Computed values

PBEsol+D3(BJ) gives a cubic trisodium bismuthide(110) slab (16.1 Å film) (remark: doubtful: it includes the strain energy of another functional's geometry) a surface formation energy of 0.61 J/m^2.
r²SCAN gives Mg-site In (In_Mg) (next to 3 S and 1 Se) in Mg2SSe (R3m) (1 in 14) a computed max. energy gap near EF of 2.000 eV and a computed HOMO-LUMO gap of 0.256 eV.
PBEsol gives a zirconium(IV) selenide(100) slab (Pca2_1) (6.7 Å film) a mean nearest-neighbour (NN) spacing of 2.544 Å, a separation of the film's two opposite outermost atomic planes of 5.474 Å and a shortest interatomic contact of 2.447 Å.
PBE gives HfZr3CN3 (Amm2) a density of 8.563 g/cm^3, a mean nearest-neighbour (NN) spacing of 2.286 Å, an a-axis lattice constant of 3.257 Å, a b of 6.536 Å, a c lattice constant of 9.221 Å and an average nearest-neighbor distance around N (CN = 6) of 2.312 Å.
LDA predicts that MnNbBr6 (P-31m) (remark: doubtful) has a mean density of states in a window of roughly ±0.4 eV centred on EF of 0.397 states/eV per atom and a DOS spin polarization near EF of -31.11 %.
PET-OMat-S+D3(BJ) (machine-learned potential) gives In2Sc3N5 (Immm) a formation energy per atom of -1.20 eV/atom.
PBE gives a (100) film of RhGe (about 9 Å thick, with As for the outermost Ge) a WF of 4.75 eV.
HSE06@PBE gives Na4TlCl4Br (R-3m) a computed max. energy gap near EF of 4.320 eV and a computed HOMO-LUMO gap of 4.320 eV.
WC gives a HfNbO4(001) slab (I4_1/a) (7.8 Å film) (remark: doubtful: it includes the strain energy of another functional's geometry) a surface formation energy of 1.32 J/m^2.
PBE gives CaGaSi3 (Fmm2) a density of 3.332 g/cm^3, a mean nearest-neighbour (NN) spacing of 2.638 Å, an a-axis lattice constant of 6.215 Å, a b of 6.834 Å, a c lattice constant of 9.107 Å and an average nearest-neighbor distance around Ga (CN = 5) of 2.552 Å.
PBE+D3(BJ) gives barium disulfide (Cmcm) a computed smallest valence-to-conduction band gap at the same k-point of 1.756 eV.
r²SCAN predicts that Bi substituting for Zn in HgZnSSe (P3m1) (1 in 9) has an a-axis lattice constant of 4.159 Å, a c lattice constant of 6.755 Å, a mean dopant-site bond length (CN = 4) of 2.795 Å and a ΔV_atom/V_atom of 3.779 %.